First-principles data

Formula & Space group & Method & Theoretical least direct gap [eV] \\
\hline
Be4GaAsTe4 & R3m & HSE & 1.42 \\
Sr$_3$Ga$_2$O$_5$I$_2$ & I4/mmm & HSE & 2.40 \\
BaYCuTe3 & Cmcm & HSE & 1.50 \\
RbNa$_2$BaH$_5$ & Amm2 & r²SCAN & 3.20 \\
ScAlCO & R$\bar{3}$m & HSE & 2.43 \\
2H delafossite CuAlO$_2$ & - & HSE & 3.94 \\
RbSnBr3 & Cmc21 & HSE & 2.81 \\
barium tin tetrafluoride & P4/nmm & HSE & 4.51 \\